Computed values

* CuNiSe2 in P-1: r²SCAN largest atomic magnetic moment 0.55 Bohr magnetons, magnetic polarization J 0.00 T, magnitude of the spin polarization at the Fermi level 0.00 %, ferromagnetic stabilization energy relative to the lowest competing magnetic order -4 meV per magnetic atom